Calculated properties

| compound | method | depth of the first electron [eV] | relaxation energy of the first electron [eV] | correlation energy U [eV] |
|---|---|---|---|---|
| polar HfO2 with a vacant four-coordinated site next to niobium and magnesium at a relative chemical potential Δμ(O) of −4 eV | HSE06 | 2.63 | 1.04 | 0.609 |